Simulation summary

- gas-phase dissociation ZrCp2Cl2⁺ → ZrCpCl2⁺ + Cp: ωB97M-V//ωB97X-D3(BJ) (remark: not checked against measurements) D(0 K) 2.20 eV
- breakup of the free negative ion NbF3⁻ into NbF2 and F⁻ fragments: ωB97M-V//ωB97X-D3(BJ) (remark: not checked against measurements; a ground state's spin is unsure) D(0 K) 3.45 eV
- gas-phase dissociation CuCp(CNMe)⁺ → Cu(CNMe)⁺ + Cp, CNMe: methyl isocyanide: ωB97M-V//ωB97X-D3(BJ) (remark: not checked against measurements) D(0 K) 2.15 eV
- gas-phase dissociation Al(tBu)Cl2⁺ → Al(tBu)Cl + Cl⁺: ωB97M-V//ωB97X-D3(BJ) (remark: not checked against measurements) D(0 K) 9.43 eV
- gas-phase dissociation SnCl4(SMe2)⁻ → SnCl3(SMe2)⁻ (as loosely held pieces) + Cl: ωB97M-V//ωB97X-D3(BJ) (remark: not checked against measurements) D(0 K) 1.90 eV
- gas-phase dissociation Ru(EtCp)Et(CO)⁺ → RuEt(CO) + EtCp⁺: ωB97M-V//ωB97X-D3(BJ) (remark: not checked against measurements; a ground state's spin is unsure) D(0 K) 5.14 eV
- the gas-phase dissociation nOctSH⁺ → CH2CH2CH2CH2CH2CH2SH⁺ (rearranged) + C2H5, parent molecule: 1-octanethiol: ωB97M-V//ωB97X-D3(BJ) (remark: not checked against measurements) D(0 K) 0.39 eV
- gas-phase dissociation tBuCHO⁺ → (CH3)2CCHO + CH3⁺, parent molecule: 2,2-dimethylpropanal: ωB97M-V//ωB97X-D3(BJ) (remark: not checked against measurements) D(0 K) 3.52 eV
- the gas-phase dissociation VO(NH2)⁺ → V(NH2)⁺ + O: ωB97M-V//ωB97X-D3(BJ) (remark: not checked against measurements; unsure, as CCSD(T) disagrees) D(0 K) 5.13 eV
- gas-phase dissociation BMe2(OiPr)⁺ → BMe2⁺ + OiPr: ωB97M-V//ωB97X-D3(BJ) (remark: not checked against measurements) D(0 K) 2.44 eV
- gas-phase dissociation Ag(PMe3)⁻ (in loosely held pieces) → Ag⁻ + PMe3: ωB97M-V//ωB97X-D3(BJ) (remark: not checked against measurements) D(0 K) 0.25 eV
- the gas-phase dissociation Ru(cod)(CO)2⁺ → Ru(cod)(CO)⁺ + CO, cod: 1,5-cyclooctadiene: ωB97M-V//ωB97X-D3(BJ) (remark: not checked against measurements; far from the other functionals) D(0 K) 1.58 eV